DFT results

## Bi1 Hf2 Rh2 Sb1 (Pm, no. 6)
r2SCAN + spin-orbit coupling results
valence-band spin-splitting energy: 15 meV
valence-band spin-splitting strength α_v: 0.21 eV Å
CB spin splitting: 18 meV
spin-splitting parameter α of the conduction band: 0.18 eV Å

## Al1 Au4 In3 Sr2 (P-4m2, no. 115)
DFT-r2SCAN results
mass per unit volume: 9.17 g/cc

## Ce1 Ga1 Pt1 (Pnma, no. 62)
DFT-r2SCAN results
magnitude of m_s(Ce) with SOC: 0.87 μ_B
total spin mag. moment incl. SO coupling: 1.01 μB per formula unit

## Ca4 Ge1 In1 N2 (Amm2, no. 38)
DFT-r2SCAN results
d_NN(Ca–N): 2.36 Å
d_NN(In–Ge): 2.86 Å

## Co2 In1 U2 (P4/mbm, no. 127)
DFT-r2SCAN results
5s orbital population per In atom (occupied states): 1.0
mean energy of the filled indium 5s states measured from the Fermi level: -5.97 eV
5p orbital population per In atom (occupied states): 1.9
mean energy of the filled indium 5p states measured from the Fermi level: -2.50 eV

## Ag2 Co1 F6 Mg1 (P21/c, no. 14)
r2SCAN+U results
largest sphere-integrated spin magnetic moment: 2.65 μ_B
splitting between spin-up and spin-down bands averaged over the top 1 eV of filled states: 0.008 eV
avg. spin splitting (CBM to CBM + 1 eV): 0.002 eV
energy of the most stable non-altermagnetic spin configuration with respect to the most stable altermagnetic one: -0.1 meV per magnetic atom

## Mg1 Pt2 Sr1 Zn2 (P-3m1, no. 164)
DFT-r2SCAN results
average volume per atom: 19.9 Å³ per atom

## Sc6NiPd5 (Immm)
DFT-r2SCAN results
Im ε_inter at ħω = 0.5 eV: 7.7
Im ε_inter at ħω = 0.75 eV: 9.6
Im ε_inter at ħω = 1 eV: 16
Im ε_inter at ħω = 1.25 eV: 9.1
Im ε_inter at ħω = 1.5 eV: 5.9
Im ε_inter at ħω = 2 eV: 6.3

## Ag8 Cu1 In2 (C2/m, no. 12)
DFT-r2SCAN results
plasma energy ħω_p: 7.27 eV
r.m.s. Fermi speed: 11.7 ×10⁵ m/s
interconnect figure of merit ρλ: 11.3 ×10⁻¹⁶ Ω m²
minimum plasma frequency: 6.94 eV
max. plasma freq.: 7.47 eV
ρ_0λ along the best axis: 10.8 ×10⁻¹⁶ Ω m²

## Cu1 Sc1 Se2 (C2/m, no. 12)
r2SCAN + spin-orbit coupling results
valence-band split-off energy: 0.26 eV
valence-band spin-splitting energy: 0.00 meV
valence-band spin-splitting strength α_v: 0.00 eV Å
CB spin splitting: 0.00 meV
spin-splitting parameter α of the conduction band: 0.00 eV Å

## RbSb2Se4 (P-1)
r2SCAN+rVV10 results
shortest Se–Se bond length: 2.39 Å
d_NN(Sb–Se): 2.57 Å
d_NN(Rb–Se): 3.44 Å

## Bi2 Ho1 I1 O4 (P4/mmm, no. 123)
DFT-r2SCAN results
d_NN(Bi–O): 2.24 Å
d_NN(Ho–O): 2.38 Å
d_NN(Bi–I): 3.64 Å

## S4 Sc4 Y1 (C2/m, no. 12)
DFT-r2SCAN results
formation energy per atom: -1.88 eV per atom

## CeBrCl2 (P21/m)
DFT-HSE06 results
largest sphere-integrated Ce moment magnitude: 0.99 μ_B

## AgSO4·H2O (P-1)
DFT-r2SCAN results
B_0: 34 GPa

## Ag6 Al1 F12 (R-3, no. 148)
DFT-r2SCAN results
Ag magnetic moment: 0.32 μ_B

## Cr1 Cs2 H6 K1 (Fm-3m, no. 225)
DFT-r2SCAN results
average volume per atom: 17.8 Å³ per atom

## Zn3FeCr8Se16 (R3m)
DFT-r2SCAN results
4p orbital population per Se atom (occupied states): 4.8
selenium 4p band centre (filled states only, valence band top at zero): -3.34 eV

## Hg5Te4Se (R3m)
DFT-HSE06 results
computed energy gap including spin-orbit interaction: 0.00 eV

## Al1 Mg1 Zn1 (Imma, no. 74)
DFT-r2SCAN results
wavelength of the dip in reflectivity: 570 nm
reflectance R(λ_dip): 79 %

## Ag1 Hf4 S8 (R-3m, no. 166)
DFT-r2SCAN results
Ag-4d N(E_F) per eV per Ag atom: 0.036
Hf-5d N(E_F) per eV per Hf atom: 0.85
S-3p N(E_F) per eV per S atom: 0.10

## (VO)2F4·3H2O (C2/c, no. 15)
DFT-HSE06 results
largest sphere-integrated V moment magnitude: 0.73 μ_B
largest sphere-integrated O moment magnitude: 0.12 μ_B

## Sb2 Se3 (P21/c, no. 14)
r2SCAN+rVV10 results
m*_e (∥ layers): 0.45 m_0
density-of-states mass of conduction electrons: 0.50 m_0
conduction band effective density of states N_c at room temperature: 8.7e+18 per cm³
energy separation to the next conduction band: 0.15 eV
effective mass of holes: 0.63 m_0
effective hole mass in the layer plane: 0.52 m_0

## Co1 La1 Si3 (I4mm, no. 107)
DFT-r2SCAN results
DOS at E_F: 0.37 per eV per atom